Within GGA-PBEsol, a (100)-oriented surface of orthorhombic SrZnGa in Imm2, orthorhombic (4.6 Å film) is found to have a theoretical band gap of 0.00 eV.
tetragonal Mg3Zn2In in P4/mmm, tetragonal was studied in PET-OMat-S (machine-learned potential), where its volume equals 19.9 Å³/atom.
Within MS-PBEl, a S-on-Se substitution in cubic BeZn3Se4 in P-43m, cubic (1 in 16) (remark: doubtful: it includes the strain energy of another functional's geometry) is found to have a substitution energy of -0.19 eV.
Within MS-B86bl, a Li-on-Mo substitution in 2H-MoS2 (1 in 8) (remark: doubtful: the moment doesn't fit the electron count, so bands are partly filled on this k-mesh) is found to have a net spin moment of the cell of 2.192 μB and a largest spin moment on one atom of 0.321 μB.
tetragonal CsK3Na4Se2Te2 in I4mm, tetragonal was studied in PET-OMat-S (machine-learned potential), where its bulk modulus equals 17 GPa.
A neutral Au vacancy in orthorhombic AuCu5 in Cmmm, orthorhombic (36-atom cell) was studied in r2SCAN meta-GGA, where its mean outward shift of the defect site's first shell of neighbours equals -0.074 Å and its largest shift of a host atom equals 0.113 Å.
Tl2TaNbO2Br8 in P1 was studied in DFT-LDA (remark: doubtful: it includes the strain energy of another functional's geometry), where its energy of mixing from TlNbOBr4 and TlTaOBr4 in the C2 structure equals 1.068 meV/atom.
Within DFT-LDA, a (010)-oriented surface of orthorhombic MgZnS2 in Pnma, orthorhombic (3.7 Å film) (remark: doubtful: it includes the strain energy of another functional's geometry) is found to have a surface energy of 0.64 J/m2.